First-principles data

Compound, Symmetry, Method, Reflectivity (450 nm) [%], Reflectivity (550 nm) [%], Reflectivity (633 nm) [%], Reflectivity (650 nm) [%]
La2Ag3In, Fmmm, r2SCAN meta-GGA, 47, 60, 66, 65